Computed values

* platinum at the coincidence interface joining the (111) face of copper to the tantalum-terminated (0001) face of trigonal Ta2N, 1 solute per 0.72 nm², 13:9 surface unit cell match, twist angle 13.9°, Ta2N strain -1.2% and -1.2%: r²SCAN (remark: not checked against measurements; an idealized interface, with no sites tried inside the Ta2N; the conductor would break within itself first) ΔE_seg (free surface) for a solute moving from a bulk Cu substitutional site onto the Cu fracture surface, negative if bound -0.17 eV
* fluorine at the Σ9 (114)[1-10] symmetric tilt grain boundary in fcc copper, one segregated atom for every 1.08 nm² of boundary: r²SCAN (remark: not checked against measurements) surface binding energy of the solute relative to a substitutional site in bulk Cu, negative for binding, at the most stable site on either fracture surface -2.67 eV